First-principles data

Q: What does r²SCAN+rVV10 give for the reaction MoO2(acac)2 → C10H13MoO6* + H* (by C-H scission; MoO2(acac)2 = bis(acetylacetonato)dioxomolybdenum) at a full inhibitor layer of acetylacetone (enol) (bound by Hacac → C5H7O2* + ½ H2; 2.7 per nm²), less one molecule per cell, on bare W(110) (1.48 nm² cell)?
A: The length of the reacting C–H bond in the transition-state structure is 1.49 Å, the length of the reacting H–W bond in the transition-state structure is 1.87 Å and the length of the reacting C–W bond in the transition-state structure is 2.57 Å.

Task: estimate the transition-state theory on ωB97M-V//r²SCAN+rVV10 result for the reaction Si2H6 → SiH3* + SiH3* on amorphous HfO2 with 6.7 OH per nm² (1.19 nm² cell, gas at 10 Pa) (remark: r2SCAN+rVV10 missed its lab check on sticking probabilities; one patch of a glass that a learned potential made; other bonds change too; with estimated vibrations).
Answer: log10 of the rate constant from the adsorbed state in s⁻¹ at 250 °C 2.4

Q: What does transition-state theory on optB88-vdW//r²SCAN+rVV10 give for the reaction Ru(EtCp)2 → C14H17Ru* + H* (by C-H scission; Ru(EtCp)2 = bis(ethylcyclopentadienyl)ruthenium) at a full inhibitor layer of butylsilane (bound by SiH3(nBu) → SiC4H10* + H2; 6.3 per nm²) on clean Ru(0001) surface (1.57 nm² slab cell, gas phase at 10 Pa) (remark: not checked against measurements; a surface atom is drawn up, over an unknown barrier; from a constrained structure, not a true saddle; the reference layer relaxed to a lower form; with estimated vibrations)?
A: The Arrhenius activation energy of the surface reaction starting from the adsorbed state at 250 °C is 6.57 eV, the log10 of the rate constant from the adsorbed state in s⁻¹ at 250 °C is -50.4 and the log10 γ (γ = reaction probability per collision) at 250 °C is -61.0.

Task: estimate the optB88-vdW//r²SCAN+rVV10 result for the reaction [C4H9S]* + Ru(acac)2(CO)2 → [C4H9S]Ru(acac)2(CO)* + CO (Ru(acac)2(CO)2 = bis(acetylacetonato)dicarbonylruthenium) at a full inhibitor layer of butanethiol (bound by BuSH → C4H9S* + ½ H2; 5.6 per nm²), less one molecule per cell, on TiN (100), bare (in-plane cell area 1.78 nm²) (remark: not checked against measurements; a higher saddle may lie on the way; a structure isn't fully relaxed; from a constrained structure, not a true saddle; the products lie above the transition state; the reference layer relaxed to a lower form).
Answer: E$_{TS}$ relative to the separated reactants 2.42 eV

Task: estimate the r²SCAN+rVV10 result for H2 adsorbed on amorphous Al$_2$O$_3$ (7.2 OH per nm²) that has undergone O-H* + MoOF$_4$ → O-MoOF$_3$* + HF (in-plane cell area 1.11 nm²) (remark: one patch of a glass that a learned potential made; the slab has a lower form).
Answer: change in surface dipole moment per simulation cell upon adsorption (positive when its positive end faces outward) 0.04 e Å, vibrational zero-point term in the adsorption energy 0.07 eV and molar entropy of adsorption (harmonic) at 250 °C and 1 bar -80 J/(mol K)

Task: estimate the transition-state theory on HSE06-D3(BJ)//r²SCAN+rVV10 result for the reaction Ru(cymene)(chd·H)* + H2 → RuH(cymene)(chd·H)* + H* (with that H on an atom that held the fragment) on amorphous SiO$_2$ with 4.1 OH·nm⁻² following the surface reaction O-H* + Ru(cymene)(chd) → O-Ru(cymene)(chd·H)* (1.45 nm² slab cell, gas phase at 10 Pa) (remark: not checked against measurements; a by-product's leaving isn't counted; a lower path may exist; a product has no bond to the surface, and might desorb; one patch of a glass that a learned potential made; other bonds change too; the precursor's own reaction is doubtful; the product can fall back, so it assumes a further step that takes 1 s; the slab has a lower form).
Answer: log₁₀ of the net reaction rate per surface site (s⁻¹) at 150 °C, side reactions ignored -8.5, log₁₀ of the net reaction rate per surface site (s⁻¹) at 250 °C, side reactions ignored -6.3, log₁₀ of the net reaction rate per surface site (s⁻¹) at 350 °C, side reactions ignored -5.2 and log₁₀ of the net reaction rate per surface site (s⁻¹) at 450 °C, side reactions ignored -5.7

Task: estimate the transition-state theory on rev-vdW-DF2//r²SCAN+rVV10 result for the reaction ZnEt2 → C4H9Zn* + H* (by C-H scission; ZnEt2 = diethylzinc) at a full inhibitor layer of butanethiol (bound by BuSH → C4H9S* + ½ H2; 5.9 per nm²) on bare Mo(110) (1.54 nm² cell, gas at 10 Pa) (remark: not checked against measurements; assumes that the H is carried off; from a constrained structure, not a true saddle; other bonds change too; the inhibitors move aside, over an unknown barrier; the top may be a constrained point on the way into the layer; with estimated vibrations).
Answer: log₁₀ of the net reaction rate per surface site (s⁻¹) at 150 °C, side reactions ignored -23.8, log₁₀ of the net reaction rate per surface site (s⁻¹) at 250 °C, side reactions ignored -19.3 and log₁₀ of the net reaction rate per surface site (s⁻¹) at 350 °C, side reactions ignored -16.2

Q: What does r²SCAN+rVV10 give for the reaction Si3H8 → SiH(SiH3)2* + H* on Si0.5Ge0.5(100)-(2×1), with one Cl on each dimer atom (1.22 nm² cell) (remark: one random arrangement of the alloy)?
A: The length of the new Si-Si bond in the product is 2.36 Å and the d_H-Ge (new bond, product state) is 1.56 Å.

Task: estimate the RPBE//r²SCAN+rVV10 result for the reaction Ru(EtCp)(dmpd) → C14H19Ru* + H* (by C-H scission, on the surface's metal atoms; Ru(EtCp)(dmpd) = (2,4-dimethylpentadienyl)(ethylcyclopentadienyl)ruthenium) on bare c-TaN(100) (distorted) (in-plane cell area 1.54 nm²) (remark: r2SCAN+rVV10 missed its lab check on barriers; a higher saddle may lie on the way; a structure isn't fully relaxed; its electronic state is in doubt; other bonds change too; the ideal slab's distortion is peculiar to this cell).
Answer: E$_{TS}$ relative to the separated reactants 1.38 eV

Task: estimate the r²SCAN+rVV10 result for the reaction [C8H17O3P]H* + Hf(NMe2)4 → [C8H17O3P]Hf(NMe2)3* + HNMe2 (Hf(NMe2)4 = tetrakis(dimethylamido)hafnium) at a full inhibitor layer of octylphosphonic acid (bound by OctPO3H2 → PC8H18O3* + ½ H2; 5.4 per nm²) on clean Cu(111) surface (in-plane cell area 1.48 nm²) (remark: not checked against measurements; from a constrained structure, not a true saddle).
Answer: E$_{TS}$ relative to the separated reactants 8.80 eV and activation barrier from the adsorbed state 9.35 eV